DFT results

According to mBEEF, YLuAl2O6 (R-3, No. 148) has a formation energy per atom of -3.47 eV per atom.

According to r2SCAN+D3(BJ)+SOC, La2IrAg (P4/mmm, No. 123) has a mean atomic volume of 24.4 Å³ per atom.

According to DFT-LDA, Te5Se (P1, No. 1) has a formation energy per atom of 0.00 eV per atom.

According to r2SCAN+SOC, V8Au (I4/mmm) (-1% biaxial strain in the (001) plane) has a near-Fermi-level density of states (DOS, window half-width ≈ 0.2 eV) of 0.948 states/eV per atom.

At the MACE-MPA-0 (machine-learned potential) level, BaLaNi2Ru2Ge4 (C222, No. 21) shows a bulk elastic modulus of 64 GPa.

At the PET-OMAD-S+D3(BJ) (machine-learned potential) level, ordered Zn0.75Cd0.25Se (P-43m, No. 215) shows a Tr(κ_L)/3 at room temperature of 7.724 W/m·K and an isotopically pure lattice thermal conductivity κ_pure at room temperature, averaged over x, y and z of 7.907 W/m·K.

At the DFT (PBEsol) level, Ti2Pt (I4/mmm) shows a Debye temperature Θ_D from the average sound velocity of 369.8 K.

According to DFT (PBEsol), Hf2NbSi (P4/mmm, No. 123) has a formation energy per atom of -0.39 eV per atom.

According to PBEsol+DMFT, copper(II) sulfide (P63mc, No. 186) ((0001) in-plane biaxial strain of -1.2%) has a long-time d-shell moment in the paramagnet (maximum over sites) of 0.033 μ_B, a largest unscreened (instantaneous) d-shell local moment of 0.556 μ_B and a quasiparticle mass enhancement of 1.039.

According to DFT (PBEsol), LaMoO4 (C2/c, No. 15) has a bulk elastic modulus of 140 GPa.

According to hybrid DFT (HSE06), ordered Hf0.5Zr0.5Re2 (F-43m, No. 216) has a bulk elastic modulus of 278 GPa.

According to PET-OMat-S (machine-learned potential), GaAl5P5Sb (P3m1, No. 156) (remark: without LO-TO splitting) has a top zone-centre optical mode of 451 cm-1.